Simulation summary

When a metal with a share of the trapped electrons at an O vacancy holding one H (charge -1; with two electrons trapped on metals) in amorphous In-Ga-Zn oxide (In:Ga:Zn = 5:1:3) is calculated with LAK ΔSCF on r2SCAN geometries (remark: not checked against measurements; a learned potential made the glass; most sites may ionize in a larger cell; most sites are probably less stable than at charge +1), the site-to-site variation (1σ) in the In 3d core-level shift across the 10 sites where the atom in question is In is 0.19 eV.